Computed values

- O vacancy near the interface of nitrided SiO2 on 4H-SiC(11-20), 2.0 Å into the amorphous SiO2 from interface 1, at a site bonded to 2 Si: TASK (remark: one site in one model; shallow levels aren't counted) stable charge state q for all Fermi levels in the 4H-SiC gap 0.00 e
- gaseous InCl2(OtBu), name: (tert-butoxo)dichloroindium: binary-encounter-Bethe (BEB) theory on G0W0 levels//ωB97X-D3(BJ) (remark: not checked against measurements) total electron-impact ionization cross section at 100 eV 23.1 Å², total electron-impact ionization cross section at 200 eV 18.6 Å², total electron-impact ionization cross section at 500 eV 11.1 Å², total electron-impact ionization cross section at 1000 eV 6.76 Å²
- amorphous In-Ga-Zn oxide (In:Ga:Zn = 3:2:1), O atom (bonded to 3 In and 1 Ga; 2.79 Å from the defect) at an O vacancy holding two H (charge +2; as one H on metal and a hydroxyl; the missing O was bonded to 2 In and 1 Ga; nearest metals In at 2.0 Å, In at 2.1 Å, Ga at 2.8 Å, Ga at 3.0 Å and Ga at 3.4 Å): r2SCAN (remark: not checked against measurements; a learned potential made the glass; without the cell's charged background, about 0.2 eV higher per unit of positive charge; with the core hole its sign may differ) ΔE$_B$(O 1s, initial state) with respect to the pristine-film O average 0.25 eV, defect-induced initial-state shift in the O 1s binding energy of the same atom 0.12 eV
- the reaction Cu(acac)2* → Cu(CH3C(O)CHC(CH2)O)(acac)* + H* on Al-terminated θ-CuAl2(001) precovered with 2.7 CH3CH(CH2)CH3 per nm², 1.83 nm² cell, acac: acetylacetonate: r2SCAN+rVV10//rev-vdW-DF2 (remark: the same calculation in rev-vdW-DF2 missed its lab check on clean surfaces' barriers; the surface itself rearranges; the layer rearranges into a higher form than its reference, and a lower one may exist; the search may have missed a lower arrangement of the layer; the clean surface was searched harder than the layer) transition-state energy relative to that on the clean surface, both referenced to the gas phase -0.36 eV
- selenium-doped 4H-SiC (P6_3mc) containing 1.3×10²¹ cm⁻³ of substitutional Se_Si (2.78% of that sublattice), periodic array of neutral dopants, site beside 4 C (quasi-cubic), at the undoped r2SCAN lattice, site symmetry 3m, no spin-orbit coupling: HSE06 on r2SCAN geometries (remark: not checked against measurements; another form is close in energy, and other methods may prefer it; one dopant per cell can't show mixed charge states) number of free charge carriers in the host bands per impurity atom 0.00
- aqueous conversion of [Zr(C2H3O2)2(H2O)4]²⁺ (dodecahedral, singlet, ligand bound by 4 carboxyl O) to [Zr(C2H3O2)2(H2O)5]²⁺ (tricapped trigonal prismatic, singlet, ligand bound by 4 carboxyl O), balanced by liquid water; ligand, in any protonation state: acetate: LC-ωPBE-D3(BJ)/SMD//B3LYP-D4 with no outer waters (remark: not checked against measurements) standard Gibbs free energy change at 25 °C 21.8 kJ mol⁻¹
- interstitial B atom beneath the Cu(110) surface, 1.8 B atoms/nm², most stable site 2.15 to 4.3 Å deep: rev-vdW-DF2 (remark: this method missed its lab check on pure metals) formation energy of absorbed B from gas-phase BH$_3$ with 3/2 H$_2$(g) as by-product (negative means exothermic) 0.61 eV, relative energy vs. surface B 0.52 eV
- alpha-quartz SiO2 (P3221), N on O's site next to interstitial H, net spin 1 μB at charge -1 and 0 μB at charge -2, in a metastable form at charge -2: DD-r2SCAN (remark: one charge is never the lowest (negative U); the pair isn't bound at some charges; from an extrapolated curve; such values missed their lab check) energy released on relaxing charge state -2 from the equilibrium geometry of charge state -1 to its own 4.09 eV
- gaseous CoCp(CO)(thf), name: carbonyl(cyclopentadienyl)(tetrahydrofuran)cobalt: G0W0@ωB97X-D3(BJ)//ωB97X-D3(BJ) (remark: not checked against measurements; a ground state's spin is unsure) negative of the energy of occupied level 31 relative to vacuum, counted from the highest, degenerate levels grouped 18.2 eV, negative of the energy of occupied level 32 relative to vacuum, counted from the highest, degenerate levels grouped 20.4 eV, negative of the energy of occupied level 33 relative to vacuum, counted from the highest, degenerate levels grouped 20.4 eV, negative of the energy of occupied level 34 relative to vacuum, counted from the highest, degenerate levels grouped 21.7 eV, negative of the energy of occupied level 35 relative to vacuum, counted from the highest, degenerate levels grouped 24.4 eV, negative of the energy of occupied level 36 relative to vacuum, counted from the highest, degenerate levels grouped 25.8 eV
- (111) face of bare iridium, ordered monolayer of the phosphonic acid C11H23O3P (R-PO(OH)2 → RPO3H* + ½ H2, R = undec-10-enyl), 3.93 molecules per nm², 1 per cell: rev-vdW-DF2 (remark: this kind of calculation missed its lab check; such changes were mostly too negative) change in work function after coating (Δφ) -1.86 eV
- β-PbF2(111), reaction Pb* + F* + HBr(g) → PbBr* + HF(g) at a top Pb atom (originally bonded to 7 F), 1.35 nm² cell: HSE06-D3(BJ)//r2SCAN+rVV10 (remark: not checked against measurements; may include a rearrangement of the surface) reaction energy for uptake of the ligand -0.52 eV
- a single V adatom on bare β-Mo2N(001): rev-vdW-DF2 (remark: the same calculation in r2SCAN+rVV10 missed its lab check on barriers) minimum activation energy for surface diffusion by hopping 0.635 eV
- wurtzite ZnO(0001) capacitor with short-circuited Ni(111) electrodes, 8 cation planes thick, fcc Ni strained to fit the film, abrupt single-domain model: LDA on r2SCAN+rVV10 geometries (remark: the same calculation in HSE06 missed its lab check; a band edge is near the Fermi level in r2SCAN+rVV10, so carriers may spill into the film) electron SBH at the interface on the tail side of the polarization vector -0.59 eV, electron barrier height for polarization directed toward the interface 0.06 eV, hole barrier height for polarization directed away from the interface 1.34 eV, hole barrier height for polarization directed toward the interface 0.69 eV
- aqueous cleavage of the Si-O bond of Si(CH$_3$)$_2$-O in the ring Si(CH$_3$)$_2$O(SiH$_2$O)$_3$ (a cluster model of a low-k organosilicate) by HF, 3 further explicit waters, etchant at 1 mol/L, associative path: ωB97M-V/C-PCM//B3LYP-D4 (remark: this method missed its lab check) Gibbs energy change ΔG for forming the prereaction complex from the separated reactants at 25 °C 39.8 kJ mol⁻¹, Gibbs free energy of the intermediate (adduct) relative to the separated reactants at 25 °C 108.5 kJ mol⁻¹, Gibbs free energy of the product complex relative to the separated reactants at 25 °C 26.9 kJ mol⁻¹
- indium zinc oxide (amorphous, 2 In per 1 Zn), In atom (bonded to 5 O at 2.06 to 2.24 Å) (the lower in coupling of 2 such), defect-free, quenched sample 8: LAK on r2SCAN geometries (remark: such values missed their lab check, which had only other elements; a learned potential made the glass) ¹¹⁵In NMR quadrupolar coupling parameter C_Q -163 MHz
- theta-aluminum(III) oxide, Pd$_{\mathrm{i}}$ diffusion, path: the lowest for long-range travel along one line, charge +2: PBEsol (remark: a rival form or path lies close; not checked against measurements) migration volume (positive if pressure raises the barrier) 4.4 Å3, slope of migration energy vs. tensile biaxial strain in the (001) plane -255 meV/%, dE_m/dε (uniaxial stress ∥ [100], tensile ε > 0) -84 meV/%
- wurtzite zinc monoxide (P6$_3$mc, No. 186), Li-vacancy pair (LiZn–VZn), charge -1, spin 1, about C1 symmetry, nucleus: O with 3 Zn at 2.00 to 2.02 Å, 3.68 Å from the atom with the most spin: HSE06 ¹⁷O A$_{iso}$ -27.6 MHz, anisotropic ¹⁷O hyperfine coupling constant b (A∥ = a + 2b) -63.1 MHz, nuclear quadrupole coupling constant of ¹⁷O -13.3 MHz, η$_{EFG}$ 0.01, atomic spin population (Voronoi partitioning) 0.857 electrons, s-projected spin magnetization within the atom's PAW sphere 0.013 electrons
- As$_2$Se$_3$ in the amorphous state, reaction Se-Se + HF → Se-F + H-Se of one molecule with one Se-Se bond, at one 2.33 Å bond picked as typical, with the attacked Se bonded to 1 Se and 1 As, and the leaving Se to 1 Se and 1 As at an angle of 103° to the bond: r2SCAN on r2SCAN+rVV10 geometries (remark: not checked against measurements; a learned potential made the glass) initial-state energy (molecule next to the bond) referenced to the free gas and the bare glass -0.37 eV
- Si$_3$H$_8$* → SiH$_3$SiH$_2$SiH$_2$* + H* on Br-precovered, Si-terminated TaSi$_2$(10$\bar{1}$2) (7.9 Br/nm²), 1.53 nm² cell: RPBE//rev-vdW-DF2 (remark: not checked against measurements; the surface itself rearranges; an adsorbed state may be short-lived; it may split as it lands; the layer rearranges into a higher form than its reference, and a lower one may exist; the layer has a lower arrangement that the search missed; may include a further rebuilding of the surface) energy change of the surface reaction, each species adsorbed on its own 0.82 eV
- amorphous HfO2 with 6.7 OH per nm², band of the O-H stretch of hydrogen-bonded OH bonded to Hf (one mode per cell) at the reacting site before the step O-H* + MoO2Cl2 → O-MoO2Cl* + HCl, 1.2 nm² cell: r2SCAN+rVV10 (remark: not checked against measurements; one small patch, and a learned potential made the glass) per-cell infrared absorption intensity for light polarized normal to the surface 35 km/mol
- amorphous Si3N4 with 4.3 NH2 and 4.3 NH per nm², etch step (*N)2SiF2 + HF(g) + HF(g) → (*N)SiF3 + *NH + HF(g) (HF breaking the Si-N back bond, with a second HF as the proton's relay; once the site has reacted with 1 HF), at the Si that starts bonded to F at 1.59, F at 1.60, N at 1.71 and N at 1.73 Å, whose 1.71 Å bond breaks, 1.16 nm² cell: HSE06-D3(BJ)//r2SCAN+rVV10 (remark: not checked against measurements; a better way to the gas may need less; its edge-sharing tetrahedra may be unusually reactive; one patch of a glass that a learned potential made; one site of one small amorphous model; the surface is metastable, as it has a lower form) desorption energy E$_{des}$ of the volatile product 0.42 eV
- gas-phase dissociative ionization e⁻ + ZrH(vinyl)3 → Zr(vinyl)3⁺ (rearranged) + H + 2 e⁻: ωB97M-V//ωB97X-D3(BJ) (remark: not checked against measurements) thermochemical onset at 0 K 8.69 eV
- diamond cubic elemental silicon (Fd$\bar{3}$m, No. 227), Pt-Li pair (Pt$_{\mathrm{Si}}$–Li$_{\mathrm{i}}$), charge 0, spin 1/2, about C1 symmetry, nucleus: Si with 3 Si at 2.35 to 2.38 Å, 1 Pt at 2.36 Å and 1 Li at 2.67 Å, 2.36 Å from the atom with the most spin: PBEsol on HSE06 geometries (remark: the ground state is unsure; the isotropic part lacks core polarization) isotropic part of the ²⁹Si hyperfine tensor -58.0 MHz, b(²⁹Si) (A∥ = a + 2b) -15.6 MHz
- Li-for-Ta substitution in amorphous TaC, mean over sites: RPBE on r2SCAN geometries (remark: not checked against measurements; a learned potential made the glass; some hops don't start from their lowest state; only 2 sites gave a value; sites were chosen for an easy hop of the host's atom) binding energy of the solute–V_Ta pair at neighbouring sites (positive = bound) -0.12 eV
- homogeneous gas-phase silylation step Zn(C$_2$H$_5$)$_2$ + Si$_2$Cl$_6$ → Zn(SiCl$_3$)(C$_2$H$_5$) + SiCl$_3$CH$_2$CH$_3$: ωB97X-D3(BJ) entropy of reaction at 298 K and 1 bar 14.9 J/(mol K), change in zero-point energy on reaction 3.3 kJ mol⁻¹
- amorphous InGaZnO$_4$ with one O atom replaced by F, at an O site originally bonded to Ga at 1.83 Å, In at 2.11 Å, In at 2.18 Å, In at 2.27 Å: r2SCAN (remark: a learned potential made the glass; not checked against measurements; one site in one model) Fermi level, counted upwards from the conduction band minimum, at which the ion takes two electrons and parts into a neutral O vacancy and a distant ion (charge +1) 0.69 eV
- gallium zinc oxide (amorphous, 1 Ga per 1 Zn), O atom (bonded to 1 Ga and 2 Zn; to 2 Ga and 1 Zn without the defect; 3.76 Å from the defect) at interstitial H (charge +1; as a hydroxyl; nearest metals Ga at 2.4 Å, Zn at 2.6 Å, Zn at 2.9 Å, Ga at 3.2 Å and Zn at 3.2 Å): HSE06 on r2SCAN geometries (remark: such values missed their lab check; a learned potential made the glass; includes a lasting rearrangement of the glass) ¹⁷O quadrupole coupling constant (C_Q) 4.98 MHz
- bare 4H-SiC(11-20), surface Si atom (bonded to 3 C, and to Cl of the adsorbate; 0.1 Å below the adsorbate-free surface's top heavy atom; one of 2 alike) beside reacted SiH2Cl2 (split into ClH2Si (on C and Si) and Cl (on Si)), coverage 0.93 per nm²: r2SCAN+rVV10 (remark: other products may be lower) shortest Si-C bond distance 1.76 Å, largest bonded Si–C distance 1.88 Å, distance from surface Si to the bonded Cl atom of the adsorbate 2.36 Å
- intermediate of the gas-phase ligand exchange NiH(tmeda)Cl + BH3 → NiH2(tmeda) + BH2Cl, triplet, with both the old and the new bonds; tmeda: tetramethylethylenediamine: r2SCAN-D4//ωB97X-D3(BJ) (remark: not checked against measurements; a ground state's spin is unsure) 298 K enthalpy referenced to the isolated reactants -101.4 kJ mol⁻¹
- reaction Ru(C2H5)Cp(CO)2* → Ru(cyclo[CCHCHCHCH])(C2H5)(CO)2* + H* on Ru(0001) precovered with 7.5 NH per nm², 1.59 nm² cell: RPBE//rev-vdW-DF2 (remark: the layer has a lower arrangement that the search missed; the reactant is unbound in this method, so this means little) E$_{TS}$ − E$_{IS}$, with the adsorbed reactant as initial state 0.96 eV
- clean TiN(100), Cl atom (bonded to Ti of the surface) of the adsorbed product of the step ZrCl4 → ZrCl3* + Cl*, coverage 0.86 per nm²: r2SCAN ΔSCF on r2SCAN+rVV10 geometries (remark: not checked against measurements; the product may have lower forms) BE(Cl 2p3/2) + Φ(adsorbate-free surface) − BE(Cl 2p3/2, Cl bonded to Zr in ZrCl$_4$ gas) -5.22 eV, Cl 2p3/2 BE shift, initial-state part (adsorbate-free surface WF added, reference: Cl bonded to Zr in gas-phase ZrCl$_4$) -3.08 eV, Cl 2p3/2 BE shift due to final-state effects, referenced to Cl bound to Zr in ZrCl$_4$ vapor (WF of the adsorbate-free surface added to the BE) -2.14 eV
- Si$_2$H$_6$* → SiH$_3$SiH$_2$* + H* on Si-terminated HfSi(210) (b < c < a): RPBE//rev-vdW-DF2 saddle-point energy with respect to the gaseous reactant -0.51 eV